Relaxed structures from a DFT study of the aqueous oxidation of the Si-Si bond of SiF3-SiH2BH3⁻ (a cluster model of boron-doped silicon) by HO2⁻; 3 further explicit waters, multistep oxidation

They can include metastable forms and fragments. Learned potentials proposed many of the starting structures.

The reactants' complex (1 B, 3 F, 12 H, 5 O and 2 Si atoms, charge -2, singlet), relaxed in B3LYP-D4 in a continuum of water:
23
pbc="F F F"
B -2.562 -0.828 -0.232
Si -2.553 0.757 1.008
Si -1.025 2.429 0.445
F 0.544 2.043 0.596
F -1.117 3.798 1.305
F -1.124 2.961 -1.078
O 2.261 -0.627 -0.739
O 2.891 0.663 -0.442
O 0.092 -0.088 -2.178
O 4.195 -2.363 -0.38
O 0.798 -1.289 1.366
H -1.473 -1.402 -0.187
H -2.779 -0.413 -1.37
H -3.458 -1.587 0.139
H -3.796 1.594 1.059
H -2.19 0.561 2.449
H 2.149 1.187 -0.092
H 0.915 -0.294 -1.642
H -0.644 -0.426 -1.639
H 3.452 -1.691 -0.51
H 4.144 -2.608 0.556
H 1.374 -1.029 0.582
H -0.093 -1.348 0.984

The products' complex (1 B, 3 F, 12 H, 5 O and 2 Si atoms, charge -2, singlet), relaxed in B3LYP-D4 in a continuum of water:
23
pbc="F F F"
B -0.572 -1.789 1.63
Si 0.631 -1.971 0.053
Si 1.875 0.789 -0.586
F 3.441 0.733 -1.098
F 1.443 1.419 -2.122
F 2.398 0.264 0.949
O 0.935 -0.547 -0.832
O -2.569 1.609 -0.444
O 1.265 2.171 0.158
O -1.292 -0.008 -2.372
O -0.877 1.483 1.808
H -0.728 -2.918 2.116
H -0.07 -1.047 2.482
H -1.662 -1.342 1.257
H 1.984 -2.578 0.308
H 0.079 -2.863 -1.028
H -2.13 1.036 -1.11
H 0.87 2.795 -0.469
H -0.069 1.758 1.319
H -1.751 -0.859 -2.432
H -0.449 -0.207 -1.9
H -1.999 1.547 0.355
H -0.753 0.524 1.96

An intermediate (1 B, 3 F, 12 H, 5 O and 2 Si atoms, charge -2, singlet), relaxed in B3LYP-D4 in a continuum of water:
23
pbc="F F F"
B 0.235 -1.313 -2.33
Si 1.44 -1.335 -0.699
Si 0.183 -1.536 1.287
F -0.07 -3.215 0.965
F 0.637 -1.918 2.834
F -1.471 -1.32 1.305
O -0.275 0.845 2.685
O 0.465 0.211 1.586
O -2.461 1.324 1.051
O 1.233 2.42 0.261
O -1.056 2.053 -1.217
H 0.916 -1.199 -3.356
H -0.558 -0.364 -2.255
H -0.409 -2.368 -2.359
H 2.371 -0.161 -0.577
H 2.389 -2.503 -0.657
H -1.088 1.15 2.208
H -2.455 0.353 0.989
H -2.008 1.615 0.22
H 2.028 2.239 -0.261
H 1.044 1.568 0.735
H -0.201 2.26 -0.765
H -0.889 1.193 -1.649
